First-principles data

Cs vacancy in Cs2CdSn3Se8 [P212121] (site 4a at 0.25 0.88 0.05, in the growth that favours it most) was studied in r2SCAN+rVV10 with HSE06 band edges (remark: further charges may be stable), where its formation energy with Fermi level in mid gap equals 0.93 eV.

A Mg(Li) center in Li8N2Te [I4_1md] (site 8b at 0 0.15 0.18, in the growth that favours it most) was studied in r2SCAN with HSE06 band edges (remark: further charges may be stable), where its formation energy with Fermi level in mid gap equals 0.63 eV.